Calculated properties

GGA-PBEsol gives Na$_2$SrCoO$_4$ (space group No. 82) a Voigt–Reuss–Hill shear modulus of 34.68 GPa, an E$_{VRH}$ of 90.03 GPa, an elastic stiffness c11 of 183.1 GPa, an elastic stiffness c12 of 49.43 GPa, an elastic stiffness c13 of 39.54 GPa and an elastic stiffness c33 of 88.98 GPa. rev-vdW-DF2 predicts that a two-dimensional crystal of trigonal PdLi2I6 (space group P-31m) (1-layer slab) has a computed direct gap E$_g$,dir of 0.982 eV. PET-OMat-S (machine-learned potential) predicts that a Ge$_{P}$ center (site 1 of 3) in Ga$_6$Al$_2$N$_5$P$_3$ (space group No. 6) (1 of 6 replaced) has a substitution energy E$_{sub}$ of 1.59 eV. GGA-PBEsol predicts that Zr$_6$Al$_2$GaN$_3$ (space group No. 12) has a mean atomic volume of 16.0 A^3/atom.